Relaxed structures from a DFT study of interstitial H near the interface of SiO2 on Si0.75Ge0.25(110) strained to Si

They can include metastable forms and reference structures, such as a clean host or a free molecule. Learned potentials proposed many of the starting structures, and made any amorphous part.

A periodic cell (Ge24H7O73Si128, net moment 1 μB), relaxed in r2SCAN:
232
Lattice="10.8886 0 0 0 11.5491 0 -0.1192 0.8476 31.2664" pbc="T T T"
Si 1.506 4.085 0.546
Si 1.492 0.326 0.611
Si 7.93 2.159 0.636
Si 1.457 7.9 0.649
Si 2.854 6.033 0.669
Si 7.954 6.075 0.673
Si 2.719 9.883 0.694
Si 6.631 0.212 0.848
Si 2.904 2.199 0.772
Si 6.673 4.129 0.845
Si 6.706 8.043 0.84
Si 8.079 9.937 0.799
Si -0.002 0.308 2.493
Si 9.489 2.206 2.452
Si 0.014 4.122 2.451
Si 9.494 6.028 2.478
Ge 0.012 7.956 2.568
Si 9.537 9.929 2.614
Si 4.016 6.053 2.704
Si 3.977 9.912 2.684
Si 5.343 0.249 2.775
Si 4.041 2.181 2.786
Ge 5.386 4.126 2.809
Ge 5.38 8.003 2.779
Si 1.226 0.279 4.529
Si 8.148 2.202 4.455
Si 1.277 4.165 4.48
Si 8.189 6.051 4.491
Si 6.776 0.296 4.608
Ge 2.602 2.205 4.637
Si 2.655 6.055 4.593
Si 1.29 7.953 4.604
Si 6.813 7.955 4.649
Ge 2.631 9.912 4.624
Ge 8.174 9.911 4.588
Si 6.845 4.137 4.651
Si 5.445 0.27 6.547
Si 10.834 0.259 6.491
Ge 9.45 2.182 6.468
Si 5.456 4.157 6.543
Ge 10.854 4.16 6.478
Si 4.067 6.055 6.491
Si 9.485 6.099 6.456
Si 5.418 7.985 6.538
Si 10.847 7.992 6.538
Si 4.068 9.912 6.546
Ge 4.064 2.22 6.58
Si 9.498 9.902 6.564
Ge 1.327 0.286 8.448
Ge 8.107 6.079 8.406
Si 6.775 0.282 8.477
Si 2.686 2.237 8.515
Si 8.107 2.207 8.453
Si 1.318 4.121 8.461
Si 6.758 4.12 8.479
Ge 2.696 6.066 8.455
Si 1.321 8.013 8.462
Si 6.733 8.023 8.482
Si 2.718 9.893 8.479
Si 8.129 9.915 8.476
Ge 5.385 0.286 10.43
Si 10.836 0.295 10.412
Si 3.994 2.223 10.449
Si 9.468 2.209 10.378
Si -0.03 4.105 10.388
Ge 5.393 4.148 10.438
Si 4.052 6.106 10.408
Ge 9.528 6.082 10.377
Si 0 8.04 10.416
Si 5.404 8.008 10.416
Si 4.013 9.886 10.444
Si 9.498 9.923 10.389
Si 8.099 2.221 12.299
Si 1.301 4.125 12.328
Ge 2.659 6.088 12.338
Si 1.325 11.837 12.331
Si 2.664 2.214 12.378
Si 6.754 4.121 12.391
Ge 8.109 6.077 12.351
Si 1.293 8.046 12.39
Si 6.721 8.017 12.351
Si 2.688 9.931 12.396
Ge 8.138 9.924 12.352
Si 6.751 11.859 12.389
Ge 9.477 2.26 14.231
Si 4.032 2.203 14.297
Si 5.405 4.101 14.317
Si -0.016 4.179 14.268
Ge 4.082 6.096 14.318
Si 9.51 6.091 14.27
Si -0.05 8.008 14.332
Si 5.407 8.065 14.29
Si 9.472 9.901 14.333
Ge -0.027 11.833 14.3
Si 5.398 11.858 14.318
Si 4.008 9.952 14.369
Si 1.423 4.137 16.13
Ge 8.063 6.086 16.159
Si 6.692 8.069 16.24
Si 8.074 9.953 16.216
Si 2.742 2.199 16.253
Ge 8.189 2.234 16.276
Si 6.721 4.126 16.258
Si 2.718 6.054 16.261
Ge 1.289 7.988 16.339
Si 2.633 9.976 16.328
Si 1.288 11.9 16.291
Si 6.743 11.866 16.254
Si 9.487 5.975 18.031
Si 5.14 8.083 17.972
Si 0.181 4.236 18.071
Si 9.396 9.979 18.133
Si 4.095 2.217 18.205
Si 9.665 2.362 18.189
Si 5.426 4.147 18.232
Si 4.046 6.055 18.19
Si 10.659 7.993 18.235
Si -0.062 11.836 18.244
Si 5.425 11.816 18.203
Si 3.92 10.049 18.289
O 8.486 5.58 19.321
H 3.176 2.204 19.384
O 8.656 2.804 19.43
O 1.082 4.402 19.46
O 8.502 10.071 19.517
O 6.369 4.09 19.601
O 3.13 6.082 19.559
O 0.847 11.606 19.601
O 6.352 11.631 19.559
O 3.098 10.253 19.717
Si 7.943 4.16 19.946
H 7.076 6.736 19.865
O 6.244 7.195 20.08
Si 1.95 5.393 20.416
Si 7.385 10.763 20.446
Si 0.271 7.942 20.522
Si 1.761 10.665 20.555
O 1.026 6.58 21.012
O 1.038 9.289 20.999
H 9.832 7.943 21.174
O 6.69 9.549 21.267
O 8.269 4.269 21.498
Si 6.159 8.034 21.463
O 8.043 11.806 21.492
O 2.556 4.548 21.645
O 1.993 11.488 21.917
O 4.645 8.161 22.026
O 3.121 2.126 22.581
O 4.995 3.993 22.572
O 6.966 7.144 22.554
Si 3.394 3.715 22.724
Si 7.712 0.807 22.975
O 6.654 2.021 22.965
Si 8.754 4.624 22.981
Si 2.12 0.986 23.141
O 9.239 6.174 23.146
O 9.987 3.692 23.415
O 0.743 1.684 23.638
Si 6.119 3.406 23.597
Si 4.44 8.326 23.628
O 9.072 1.237 23.707
Si 8.145 7.268 23.65
O 8.424 8.872 23.763
O 7.014 11.171 23.791
O 7.409 4.353 23.862
O 3.171 9.247 23.961
Si 10.227 2.265 24.151
O 4.144 6.852 24.247
O 2.973 4.082 24.257
O 5.788 8.968 24.282
O 2.724 11.762 24.436
Si 7.208 9.733 24.457
O 0.785 10.109 24.835
H 0.34 9.262 24.899
O 5.361 3.237 25.029
Si 2.39 10.26 24.959
O 7.837 6.847 25.187
Si 3.924 3.791 25.549
O 10.105 2.508 25.758
Si 3.654 6.682 25.783
O 2.051 6.937 25.899
O 7.561 9.968 26.015
O 10.334 7.158 26.142
O 4.056 5.212 26.327
O 9.13 4.874 26.374
Si 8.871 6.467 26.371
H 6.622 0.748 26.526
O 3.269 2.675 26.498
O 2.876 9.997 26.489
O 4.415 7.84 26.603
Si 9.487 3.407 26.956
Si 0.842 7.027 26.961
Si 6.739 10.933 27.04
Si 4.073 9.265 27.297
O 5.289 10.297 27.251
O 8.141 2.793 27.627
O 8.236 7.041 27.73
O 1.394 1.3 27.776
Si 2.669 2.274 27.932
O 0.873 5.75 27.92
O 1.03 8.307 27.915
O 10.516 3.531 28.202
O 7.477 10.929 28.479
O 9.877 12.049 28.545
O 2.203 3.624 28.706
O 9.685 9.452 28.698
O 3.759 1.48 28.83
Si 0.808 4.433 28.829
O 7.389 4.949 28.933
O 3.838 8.859 28.852
Si 7.464 3.35 28.992
Si 7.451 6.545 29.042
Si 0.553 12.135 28.953
O 5.94 2.838 29.074
O 5.945 7.15 29.093
Si 0.355 9.195 29.065
O 1.118 10.624 29.132
Si 8.943 10.838 29.098
Si 4.809 2.061 29.912
Si 4.772 7.981 29.852
O 8.317 2.908 30.311
O 8.331 6.965 30.345
O 0.679 1.353 30.377
O 0.548 4.824 30.376
O 0.456 8.527 30.531
O 3.796 6.966 30.659
O 8.888 10.917 30.707
O 5.522 0.901 30.78
H 3.547 10.748 30.822
O 4 3.047 30.909
O 5.513 9.008 30.855
H 5.592 5.034 30.985

A periodic cell (Ge24H7O73Si128, charge +1), relaxed in r2SCAN:
232
Lattice="10.8886 0 0 0 11.5491 0 -0.1192 0.8476 31.2664" pbc="T T T"
Si 1.526 0.305 0.618
Si 7.951 2.136 0.635
Si 1.506 4.052 0.579
Si 1.485 7.877 0.603
Si 2.857 5.994 0.682
Si 7.977 6.057 0.667
Si 2.749 9.859 0.68
Si 6.648 0.192 0.832
Si 2.919 2.184 0.802
Si 6.703 4.108 0.84
Si 6.732 8.019 0.849
Si 8.101 9.918 0.795
Si 9.517 2.163 2.444
Si 0.026 0.268 2.49
Si 0.028 4.082 2.467
Si 9.526 5.995 2.462
Ge 0.04 7.924 2.529
Si 9.561 9.894 2.609
Si 4.045 6.018 2.696
Si 4.006 9.875 2.672
Si 5.375 0.207 2.766
Si 4.083 2.144 2.793
Ge 5.417 4.094 2.801
Ge 5.408 7.969 2.784
Si 8.181 2.15 4.44
Si 1.264 0.231 4.519
Si 1.315 4.115 4.473
Si 8.228 6.008 4.473
Si 6.814 0.244 4.594
Ge 2.638 2.155 4.632
Si 6.888 4.091 4.631
Si 2.685 6.009 4.572
Si 1.323 7.908 4.569
Si 6.853 7.908 4.64
Ge 2.664 9.864 4.61
Ge 8.212 9.863 4.584
Ge 9.496 2.122 6.444
Si 4.114 5.996 6.447
Si 9.534 6.041 6.429
Si -0.009 0.2 6.482
Si 5.484 0.208 6.528
Ge 0.007 4.099 6.463
Si 5.499 4.097 6.516
Si 0.005 7.936 6.511
Si 5.459 7.927 6.519
Si 4.11 9.853 6.526
Ge 4.111 2.16 6.561
Si 9.547 9.845 6.55
Si 8.155 2.132 8.422
Si 1.373 4.048 8.432
Si 6.811 4.046 8.444
Ge 2.745 5.995 8.394
Ge 8.156 6.008 8.371
Si 1.378 7.947 8.429
Si 6.79 7.955 8.449
Ge 1.384 11.766 8.435
Si 6.826 11.759 8.447
Si 2.741 2.165 8.496
Si 2.774 9.827 8.464
Si 8.18 9.848 8.458
Si 9.523 2.12 10.339
Si 0.014 4.014 10.345
Si 4.12 6.026 10.319
Ge 9.592 6.003 10.327
Si 4.056 2.13 10.424
Ge 5.452 4.062 10.401
Si 5.469 7.929 10.377
Si 0.052 7.97 10.377
Si 4.088 9.811 10.423
Si 9.556 9.851 10.367
Si 0.01 11.761 10.401
Ge 5.461 11.759 10.409
Ge 2.668 5.986 12.178
Si 2.722 2.099 12.349
Si 8.193 2.14 12.281
Si 1.366 4.004 12.261
Si 6.834 4.036 12.34
Ge 8.192 5.991 12.305
Si 6.813 7.94 12.291
Si 1.353 7.972 12.345
Ge 8.216 9.847 12.344
Si 1.379 11.714 12.334
Si 2.768 9.835 12.375
Si 6.832 11.783 12.37
Ge 4.106 6.002 14.089
Ge 9.623 2.146 14.191
Si 5.473 4.019 14.246
Si 0.131 4.086 14.239
Si 9.657 5.978 14.177
Si 5.453 7.941 14.177
Si 4.1 2.119 14.257
Si 0.03 7.928 14.303
Ge 0.037 11.674 14.333
Si 5.47 11.779 14.291
Si 9.459 9.754 14.388
Si 4.095 9.868 14.354
Ge 8.251 5.884 16.047
Si 6.915 3.927 16.109
Si 1.592 4.134 16.118
Si 2.885 6.092 16.108
Ge 8.336 2.047 16.219
Si 2.826 2.152 16.221
Si 6.641 7.636 16.15
Si 6.793 11.717 16.236
Ge 1.362 7.948 16.327
Si 7.954 9.687 16.276
Si 2.7 9.924 16.323
Si 1.351 11.86 16.35
Si 4.904 6.308 17.29
Si 5.628 4.154 18.025
Si 0.336 4.293 18.041
Si 9.597 5.975 17.982
Si 4.187 2.286 18.147
Si 9.374 9.941 18.104
Si 9.748 2.414 18.163
Si 10.717 8.002 18.218
Si 5.515 11.845 18.212
Si 10.77 11.839 18.253
Si 3.766 10.271 18.41
H 4.13 8.758 18.919
O 8.69 2.873 19.347
O 8.641 5.612 19.279
Si 4.408 7.127 19.294
H 3.314 2.342 19.357
O 1.325 4.585 19.355
O 6.433 4.215 19.469
O 8.555 10.069 19.534
O 6.454 11.688 19.542
O 2.949 10.722 19.74
O 0.534 11.587 19.75
Si 8.003 4.246 19.878
O 3.126 6.487 19.988
O 5.691 7.351 20.222
Si 1.91 5.531 20.533
Si 0.214 7.998 20.538
Si 7.449 10.792 20.452
Si 1.595 10.772 20.657
O 1.163 9.248 20.97
O 0.8 6.568 21.074
H 9.776 8.162 21.157
O 6.664 9.597 21.209
O 8.256 4.294 21.444
O 8.091 11.815 21.516
Si 5.957 8.205 21.574
O 2.465 4.607 21.711
O 1.786 11.521 22.053
O 4.506 8.531 22.208
O 4.919 4.017 22.527
O 3.038 2.155 22.559
O 6.777 7.251 22.581
Si 3.329 3.736 22.744
O 6.626 2.079 22.869
Si 8.679 4.711 22.932
Si 7.684 0.867 22.966
O 9.096 6.283 23.054
Si 2.027 1.071 23.217
O 9.907 3.809 23.439
Si 6.069 3.442 23.534
Si 8.011 7.343 23.641
O 9.013 1.335 23.725
O 0.68 1.823 23.671
O 7.32 4.436 23.784
Si 4.332 8.514 23.821
O 8.297 8.943 23.767
O 6.945 11.25 23.776
Si 10.153 2.379 24.172
O 3.038 9.365 24.214
O 2.947 4.093 24.282
O 4.074 6.975 24.277
O 5.705 9.106 24.464
Si 7.151 9.848 24.518
O 2.662 11.902 24.525
O 5.343 3.238 24.975
O 0.717 10.345 25.148
O 7.769 6.883 25.174
Si 2.328 10.453 25.185
H 0.244 9.586 25.494
Si 3.936 3.812 25.551
O 10.065 2.579 25.775
Si 3.576 6.695 25.799
O 1.961 6.805 25.897
O 7.59 10.137 26.039
O 10.269 7.181 26.146
O 4.097 5.245 26.296
O 9.047 4.91 26.381
Si 8.801 6.503 26.364
O 3.305 2.709 26.524
H 6.406 0.769 26.659
O 4.227 7.885 26.657
O 2.924 10.224 26.678
Si 9.439 3.458 26.976
Si 0.776 7.033 26.963
Si 6.71 10.969 27.137
Si 4.029 9.297 27.42
O 5.376 10.142 27.415
O 8.11 2.801 27.631
O 8.165 7.088 27.716
O 1.39 1.359 27.773
O 1.031 8.389 27.799
Si 2.662 2.334 27.945
O 0.764 5.853 28.041
O 10.478 3.586 28.21
O 7.506 11.01 28.538
O 9.901 12.089 28.571
O 2.177 3.703 28.674
O 9.711 9.488 28.677
O 3.73 1.524 28.856
Si 0.764 4.474 28.861
O 7.405 4.961 28.937
Si 7.451 3.361 29.003
Si 7.425 6.558 29.04
O 3.771 8.842 28.954
Si 0.388 9.226 29.018
Si 0.579 12.169 28.956
O 5.923 2.868 29.086
O 5.91 7.136 29.095
O 1.145 10.656 29.115
Si 8.981 10.87 29.12
Si 4.801 2.085 29.928
Si 4.753 7.948 29.894
O 8.317 2.898 30.304
O 8.322 6.984 30.33
O 0.724 1.371 30.385
O 0.524 4.783 30.428
O 0.525 8.507 30.456
O 3.813 6.894 30.686
O 8.952 10.898 30.732
O 5.518 0.912 30.777
H 3.585 10.744 30.817
O 4.003 3.072 30.929
O 5.512 8.969 30.888
H 5.624 5.008 30.979

A periodic cell (Ge24H7O73Si128, charge +1), relaxed in r2SCAN:
232
Lattice="10.8886 0 0 0 11.5491 0 -0.1192 0.8476 31.2664" pbc="T T T"
Si 1.51 4.096 0.547
Si 1.492 0.321 0.612
Si 7.931 2.159 0.635
Si 7.966 6.077 0.635
Si 1.465 7.899 0.65
Si 2.864 6.036 0.673
Si 2.726 9.881 0.697
Si 2.897 2.2 0.772
Si 6.683 4.133 0.835
Si 6.712 8.035 0.839
Si 8.076 9.932 0.8
Si 6.634 0.212 0.85
Si 0.004 0.3 2.499
Si 9.497 2.2 2.451
Si 0.019 4.118 2.453
Si 9.497 6.023 2.463
Ge 0.017 7.949 2.567
Si 9.542 9.921 2.614
Si 4.029 6.046 2.707
Si 3.988 9.903 2.687
Si 5.347 0.244 2.778
Si 4.046 2.177 2.785
Ge 5.4 4.12 2.805
Ge 5.394 7.994 2.789
Si 1.238 0.267 4.534
Si 8.159 2.191 4.457
Si 1.286 4.156 4.483
Si 8.199 6.041 4.487
Si 6.785 0.286 4.61
Ge 2.611 2.195 4.639
Si 2.667 6.044 4.596
Si 1.3 7.941 4.604
Ge 2.643 9.899 4.628
Ge 8.184 9.9 4.593
Si 6.856 4.126 4.651
Si 6.824 7.943 4.664
Si 10.848 0.241 6.499
Ge 9.467 2.166 6.468
Ge -0.022 4.146 6.485
Si 5.468 4.14 6.546
Si 4.081 6.039 6.496
Si 9.497 6.084 6.455
Si 10.861 7.976 6.542
Si 5.456 0.254 6.551
Ge 4.075 2.204 6.582
Si 5.432 7.968 6.562
Si 4.08 9.895 6.553
Si 9.511 9.885 6.569
Ge 8.121 6.058 8.409
Ge 1.343 0.263 8.459
Si 6.793 0.261 8.478
Si 2.7 2.216 8.521
Si 8.126 2.185 8.454
Si 1.334 4.103 8.469
Si 6.775 4.097 8.481
Ge 2.714 6.046 8.462
Si 1.336 7.992 8.468
Si 6.749 8.002 8.515
Si 2.735 9.871 8.49
Si 8.145 9.893 8.486
Si 9.489 2.183 10.379
Si -0.014 4.082 10.398
Ge 5.413 4.121 10.444
Si 4.076 6.081 10.415
Ge 9.542 6.058 10.381
Si 0.016 8.014 10.423
Si 9.513 9.895 10.402
Si -0.035 11.815 10.426
Ge 5.407 11.81 10.432
Si 4.014 2.196 10.451
Si 5.427 7.982 10.469
Si 4.037 9.86 10.457
Si 8.125 2.193 12.301
Si 1.325 4.093 12.335
Ge 2.676 6.059 12.338
Si 1.346 11.801 12.346
Si 2.683 2.18 12.38
Si 6.776 4.092 12.399
Ge 8.132 6.048 12.365
Si 1.312 8.015 12.397
Si 6.741 7.989 12.429
Si 2.71 9.895 12.407
Ge 8.16 9.893 12.374
Si 6.775 11.83 12.39
Ge 9.512 2.224 14.226
Si 4.05 2.168 14.296
Si 0.022 4.142 14.281
Si 5.425 4.064 14.324
Si 9.548 6.049 14.27
Ge 4.097 6.052 14.321
Si -0.022 7.973 14.345
Ge -0.003 11.791 14.321
Si 5.417 11.827 14.314
Si 5.416 8.018 14.393
Si 4.034 9.921 14.385
Si 9.493 9.86 14.356
Si 1.443 4.101 16.165
Ge 8.13 6.004 16.173
Si 6.776 11.823 16.23
Si 2.766 2.168 16.251
Ge 8.215 2.195 16.256
Si 6.74 4.075 16.26
Si 2.728 6.033 16.255
Si 6.781 7.989 16.33
Si 2.619 9.947 16.315
Si 8.109 9.913 16.256
Si 1.293 11.885 16.331
Ge 1.284 7.954 16.379
Si 0.194 4.192 18.098
Si 9.518 5.929 18.067
Si 4.098 2.158 18.206
Si 9.644 2.341 18.185
Si 5.459 4.046 18.243
Si 4.009 5.874 18.204
Si 9.411 9.96 18.177
Si 5.513 11.836 18.201
Si 5.542 7.595 18.332
Si 10.658 7.965 18.273
Si 3.81 10.281 18.315
Si 10.805 11.832 18.274
H 4.488 8.822 18.487
O 8.545 5.508 19.336
H 3.203 2.129 19.401
O 8.595 2.755 19.388
O 1.067 4.338 19.505
O 6.434 11.705 19.546
O 6.361 4.091 19.626
O 3.114 5.996 19.569
O 8.519 10.076 19.561
O 3.051 10.448 19.739
O 0.746 11.633 19.683
O 6.197 7.6 19.818
Si 7.947 4.13 19.956
Si 1.926 5.34 20.456
Si 7.433 10.837 20.48
Si 0.287 7.929 20.552
Si 1.691 10.716 20.622
O 1.031 6.558 21.023
O 1.098 9.266 20.989
H 9.86 7.97 21.216
O 6.641 9.684 21.29
Si 6.141 8.149 21.353
O 8.294 4.154 21.503
O 8.095 11.873 21.517
O 2.536 4.517 21.684
O 4.645 8.165 21.978
O 1.914 11.497 21.991
O 7.022 7.187 22.316
O 3.124 2.104 22.6
O 4.985 3.981 22.584
Si 3.39 3.692 22.758
Si 7.729 0.828 23.017
O 6.655 2.025 23.008
Si 8.751 4.607 22.969
O 9.225 6.164 23.04
Si 2.106 1.002 23.204
O 9.984 3.709 23.46
Si 8.135 7.274 23.516
Si 6.113 3.416 23.618
Si 4.451 8.318 23.593
O 0.75 1.722 23.698
O 8.431 8.873 23.661
O 9.079 1.25 23.766
O 7.392 4.387 23.84
O 7.027 11.162 23.782
O 3.216 9.277 23.942
Si 10.228 2.289 24.205
O 4.126 6.852 24.213
O 5.832 8.915 24.21
O 2.965 4.061 24.283
Si 7.232 9.709 24.415
O 2.725 11.766 24.477
O 0.801 10.081 24.791
H 0.351 9.244 24.921
Si 2.4 10.249 24.959
O 5.364 3.26 25.053
O 7.845 6.857 25.068
Si 3.921 3.797 25.577
O 10.115 2.528 25.804
Si 3.638 6.694 25.758
O 2.035 6.957 25.866
O 7.581 9.914 25.976
O 10.314 7.163 26.119
O 9.093 4.887 26.343
O 4.04 5.232 26.324
Si 8.837 6.482 26.302
O 3.274 2.683 26.529
O 2.862 9.98 26.49
H 6.695 12.263 26.484
O 4.415 7.847 26.569
Si 0.826 7.032 26.936
Si 9.463 3.441 26.972
Si 6.768 10.897 27
O 5.295 10.3 27.182
Si 4.083 9.266 27.278
O 8.121 2.805 27.624
O 8.166 7.048 27.651
O 1.376 1.309 27.787
O 0.88 5.75 27.888
O 1.022 8.304 27.898
Si 2.654 2.278 27.954
O 10.476 3.579 28.229
O 7.477 10.876 28.451
O 9.865 12.033 28.545
O 2.179 3.627 28.723
O 9.688 9.431 28.705
Si 0.796 4.458 28.832
O 3.859 8.875 28.835
O 3.739 1.479 28.853
O 7.387 4.958 28.927
Si 7.448 3.359 28.992
Si 7.439 6.556 29.002
Si 0.539 12.128 28.957
O 5.924 2.848 29.074
O 5.933 7.154 29.081
Si 0.361 9.186 29.061
O 1.115 10.62 29.128
Si 8.937 10.815 29.092
Si 4.771 7.988 29.847
Si 4.803 2.064 29.92
O 8.304 2.91 30.307
O 8.328 6.984 30.301
O 0.661 1.338 30.387
O 0.551 4.869 30.377
O 0.476 8.517 30.527
O 3.788 6.977 30.65
O 8.87 10.905 30.7
O 5.525 0.905 30.784
H 3.558 10.744 30.829
O 4.002 3.052 30.921
O 5.51 9.005 30.862
H 5.589 5.029 30.985

A periodic cell (Ge24H7O73Si128, charge +1), relaxed in r2SCAN:
232
Lattice="10.8886 0 0 0 11.5491 0 -0.1192 0.8476 31.2664" pbc="T T T"
Si 1.497 0.331 0.615
Si 7.935 2.168 0.634
Si 1.513 4.104 0.551
Si 7.971 6.084 0.632
Si 1.469 7.908 0.65
Si 2.865 6.045 0.68
Si 2.73 9.89 0.699
Si 2.902 2.211 0.775
Si 6.686 4.142 0.836
Si 6.719 8.043 0.843
Si 8.082 9.942 0.806
Si 6.64 0.221 0.855
Si 0.009 0.309 2.502
Si 9.501 2.208 2.452
Si 0.022 4.126 2.457
Si 9.502 6.031 2.461
Ge 0.021 7.957 2.568
Si 9.547 9.93 2.619
Si 4.033 6.054 2.712
Si 3.992 9.91 2.688
Si 5.351 0.252 2.782
Si 4.05 2.185 2.788
Ge 5.404 4.128 2.807
Ge 5.398 8.001 2.792
Si 1.242 0.274 4.537
Si 8.163 2.197 4.458
Si 1.29 4.163 4.487
Si 8.203 6.048 4.485
Si 6.79 0.293 4.613
Ge 2.615 2.202 4.642
Si 2.67 6.051 4.6
Si 1.303 7.948 4.605
Ge 2.646 9.906 4.629
Ge 8.188 9.907 4.596
Si 6.86 4.133 4.653
Si 6.828 7.95 4.666
Si 10.852 0.247 6.502
Ge 9.47 2.172 6.47
Si 5.471 4.146 6.547
Ge -0.018 4.152 6.487
Si 4.084 6.045 6.499
Si 9.501 6.09 6.452
Si -0.024 7.982 6.543
Si 5.459 0.26 6.552
Ge 4.079 2.209 6.583
Si 5.434 7.974 6.562
Si 4.083 9.902 6.554
Si 9.515 9.892 6.572
Ge 8.122 6.063 8.402
Ge 1.347 0.269 8.462
Si 6.795 0.267 8.479
Si 2.703 2.221 8.522
Si 8.128 2.191 8.456
Si 1.337 4.107 8.471
Si 6.777 4.102 8.482
Ge 2.718 6.051 8.466
Si 1.341 7.997 8.469
Si 6.751 8.008 8.514
Si 2.739 9.876 8.492
Si 8.148 9.899 8.487
Si 9.49 2.187 10.382
Si -0.011 4.085 10.399
Ge 5.415 4.123 10.447
Si 4.079 6.085 10.422
Ge 9.547 6.063 10.369
Si 0.019 8.021 10.423
Si 9.516 9.902 10.402
Si -0.033 11.821 10.429
Ge 5.41 11.814 10.432
Si 4.016 2.197 10.453
Si 5.43 7.988 10.467
Si 4.038 9.865 10.46
Si 8.134 2.189 12.309
Si 1.338 4.093 12.33
Ge 8.123 6.049 12.342
Ge 2.68 6.066 12.346
Si 2.686 2.178 12.382
Si 6.78 4.087 12.401
Si 1.311 8.024 12.399
Si 6.752 7.999 12.419
Si 2.708 9.904 12.408
Ge 8.164 9.907 12.373
Si 1.341 11.805 12.353
Si 6.772 11.836 12.392
Ge 9.523 2.21 14.238
Si 9.599 6.059 14.196
Si 4.045 2.169 14.302
Si 0.043 4.122 14.282
Si 5.418 4.068 14.316
Ge 4.084 6.056 14.343
Si 5.417 11.832 14.314
Si -0.009 8.001 14.359
Si 5.4 8.029 14.355
Si 4.019 9.932 14.389
Si 9.481 9.869 14.362
Ge 0.023 11.779 14.352
Si 1.456 4.095 16.173
Ge 8.352 5.683 16.15
Si 2.78 2.167 16.27
Ge 8.228 2.176 16.274
Si 6.695 4.02 16.278
Si 2.722 6.036 16.283
Si 8.094 9.971 16.263
Si 6.732 11.854 16.261
Ge 1.306 7.976 16.378
Si 6.498 8.283 16.421
Si 2.706 9.933 16.392
Si 1.341 11.854 16.356
H 7.421 7.03 16.661
Si 0.246 4.134 18.137
Si 9.604 5.888 18.126
Si 4.104 2.2 18.231
Si 9.657 2.311 18.212
Si 4.023 6.009 18.226
Si 9.388 9.963 18.195
Si 5.453 11.825 18.238
Si 5.437 4.13 18.28
Si 10.655 7.976 18.258
Si -0.049 11.799 18.287
Si 5.205 8.006 18.443
Si 3.964 10.031 18.422
O 8.562 5.508 19.341
H 3.182 2.186 19.405
O 8.593 2.756 19.387
O 1.121 4.263 19.537
O 6.451 11.758 19.542
O 6.368 4.119 19.642
O 3.099 5.999 19.584
O 8.508 10.097 19.581
O 0.803 11.582 19.674
O 6.081 7.711 19.817
O 3.102 10.347 19.791
Si 7.952 4.133 19.966
Si 1.929 5.327 20.469
Si 0.267 7.92 20.55
Si 7.423 10.879 20.491
Si 1.743 10.666 20.63
O 0.973 6.521 20.992
O 1.089 9.238 21.011
H 9.831 7.967 21.192
O 6.626 9.748 21.324
Si 6.102 8.217 21.359
O 8.314 4.148 21.507
O 8.102 11.91 21.526
O 2.534 4.551 21.727
O 4.619 8.232 22.018
O 1.936 11.476 21.995
O 6.998 7.237 22.301
O 3.116 2.114 22.592
O 4.978 3.995 22.602
Si 3.387 3.698 22.778
Si 7.728 0.854 23.027
O 6.642 2.041 23.018
Si 8.755 4.627 22.972
O 9.202 6.192 23.02
Si 2.104 1.002 23.193
O 9.996 3.747 23.476
Si 8.111 7.299 23.503
Si 6.113 3.434 23.63
Si 4.442 8.353 23.631
O 0.741 1.728 23.67
O 8.422 8.893 23.67
O 9.069 1.294 23.778
O 7.394 4.403 23.838
O 7.036 11.188 23.8
O 3.2 9.294 24
Si 10.236 2.315 24.204
O 4.13 6.875 24.232
O 5.825 8.948 24.247
O 2.963 4.053 24.305
Si 7.233 9.734 24.431
O 2.713 11.795 24.489
O 0.787 10.121 24.838
H 0.339 9.28 24.948
Si 2.387 10.286 24.996
O 5.375 3.285 25.073
O 7.834 6.868 25.058
Si 3.928 3.809 25.596
O 10.137 2.55 25.807
Si 3.625 6.709 25.77
O 2.021 6.96 25.866
O 7.59 9.939 25.992
O 10.303 7.176 26.122
O 9.086 4.899 26.341
O 4.032 5.249 26.338
Si 8.824 6.494 26.293
H 6.681 0.729 26.505
O 2.857 10.029 26.528
O 3.293 2.692 26.553
O 4.384 7.866 26.591
Si 0.815 7.043 26.938
Si 9.467 3.456 26.97
Si 6.767 10.911 27.017
O 5.301 10.3 27.204
Si 4.071 9.289 27.301
O 8.125 2.815 27.622
O 8.15 7.056 27.644
O 1.376 1.323 27.794
O 0.874 5.768 27.9
O 1.017 8.319 27.894
Si 2.654 2.29 27.968
O 10.472 3.596 28.233
O 7.476 10.894 28.469
O 9.866 12.045 28.551
O 2.176 3.641 28.733
O 9.686 9.442 28.712
Si 0.792 4.473 28.839
O 3.731 1.487 28.875
O 7.379 4.966 28.926
O 3.851 8.893 28.859
Si 7.449 3.366 28.989
Si 7.432 6.564 28.998
Si 0.54 12.14 28.963
O 5.927 2.848 29.074
O 5.928 7.165 29.085
Si 0.361 9.197 29.063
O 1.114 10.632 29.135
Si 8.939 10.828 29.101
Si 4.806 2.073 29.928
Si 4.77 7.999 29.856
O 8.305 2.92 30.306
O 8.326 6.99 30.296
O 0.662 1.35 30.393
O 0.548 4.879 30.386
O 0.481 8.524 30.526
O 3.792 6.984 30.66
O 8.88 10.917 30.71
O 5.527 0.913 30.792
H 3.563 10.754 30.832
O 4.013 3.066 30.93
O 5.514 9.014 30.87
H 5.591 5.038 30.987
